Calculated properties

tetragonal intermetallic Ru3CoAl4 (100) [I4/mmm], 10.4 Å thick film by DFT-HSE06 (remark: doubtful: it includes the strain energy of another functional's geometry) -> surface energy 2.54 J/m2
monoclinic magnesium chromium oxide (MgCrO4) [C2/m], substitutional P on the O site (P_O) (site 3 of 5), 1 out of 32 by DFT-HSE06 -> calculated widest gap near the Fermi level 2.051 eV, calculated gap between filled and empty levels 2.051 eV, net spin moment of the cell 3 μB, largest spin moment on one atom 0.844 μB
CeIrIn5 [P4/mmm], Ga substituting for In (12-fold site), 1 in 20 by HSE12 -> density of states within about 0.4 eV of the Fermi level 0.270 states/eV per atom, spin polarisation near the Fermi level -4.39 %, largest spin moment on one atom 0.979 μB
tetragonal yttrium indium selenide (Y8InSe4) [I4/m], (101) face, 3.8 Å thick film by DFT-HSE06 -> work function 3.26 eV
tetragonal intermetallic MgPtIn (100) [I4mm], 5.2 Å thick film by BEEF-vdW -> density of states within about 0.2 eV of the Fermi level 0.406 states/eV per atom
monoclinic copper manganese bismuth selenide (CuMnBiSe3) [P21/m], (010) face, 5.9 Å thick film by DFT-HSE06 (remark: not the ground state) -> ionization energy 4.81 eV
tetragonal ruthenium iridium silicide (Ru2IrSi3) [P4/mmm], (101) face, 8.4 Å thick film by r2SCAN+SOC -> work function 4.54 eV
monoclinic zirconium niobium nitride (Zr3Nb2N5) [C2/m], (100) face, 18.4 Å thick film by DFT-PBEsol -> surface energy 2.75 J/m2
SrPdP [Amm2] by DFT-PBEsol -> density of states within about 0.4 eV of the Fermi level 0.479 states/eV per atom, shear modulus (Hill average) 36.56 GPa, Young's modulus (Hill average) 95.61 GPa, highest zone-centre vibration of the computed cell 316.4 cm⁻¹, Poisson's ratio (Hill average) 0.307, longitudinal speed of sound in a polycrystal 4.755 km/s
CrF5 [Pbcm], Ta substituting for Cr, 1 in 4 by r2SCAN+rVV10 (remark: doubtful) -> substitution energy -6.18 eV
Ni3GeSi [P-6m2] by SevenNet-0 (machine-learned potential) -> lowest optical phonon at the zone centre (negative if imaginary) 90.26 cm⁻¹
intermetallic Mg6Ir2Rh, (0001) slab, ~8 Å thick, indexed on the ordered crystal's axes, outermost Mg replaced by Ag by HISS -> density of states within about 0.2 eV of the Fermi level 0.427 states/eV per atom
hexagonal Y3NiLiCuAl3 [P-62c] by optPBE-vdW (remark: doubtful: it includes the strain energy of another functional's geometry) -> energy of formation -0.43 eV/atom
rhombohedral hafnium zirconium titanium nitride (Hf2ZrTi5N8) [R3m], substitutional C on the N site (C_N) (site 2 of 8), C doping level: 12.5% by DFT-PBEsol -> density of states within about 0.4 eV of the Fermi level 0.358 states/eV per atom
zirconium titanium iodide (ZrTiI4), neutral Ti-on-Zr antisite defect (Ti_Zr) in a sheet, 36-atom supercell by DFT-HSE06 -> calculated gap between filled and empty levels 0.547 eV
tetragonal intermetallic Y5AgCu2 [I4/mcm], neutral Y-site vacancy (V_Y) (14-fold site), 32 atoms per supercell, pure elements as reference by DFT-HSE06 (remark: doubtful: it includes the strain energy of another functional's geometry) -> defect formation energy 0.95 eV